DFT results

Q: What does B3LYP-D4/C-PCM give for the first activated complex formed as H3PO4 splits the molybdenum–oxygen bond of MoO2(OH)-OMoO2OH (a cluster mimicking MoO3) in aqueous solution (1 further explicit water, etchant at 1 mol/L, a path on which the metal first binds the new group; at this point: Mo-O forms)?
A: The length of the Mo–O bond to the leaving group is 1.885 Å, the magnitude of the imaginary frequency ν‡ is 89 1/cm, the length of the partially formed Mo-O bond is 2.970 Å and the ∠(forming bond, bond to LG) is 74 °.